Computed values

At the rev-vdW-DF2 level, CH3C(CH2)(CH3)N(a) → CH3C(CH3)N(a) + CH2(a) at the Si-terminated TaSi2(10-12) surface (remark: this method missed its lab check; the barrier may be far too high, as the path may not begin at the reactant's lowest pose) shows an activation barrier from the adsorbed reactant of 1.38 eV. At the optB88-vdW//rev-vdW-DF2 level, AlHCl* → AlH* + Cl* on Ru(0001) (remark: the same calculation in rev-vdW-DF2 missed its lab check) shows an activation barrier from the adsorbed reactant of 0.68 eV.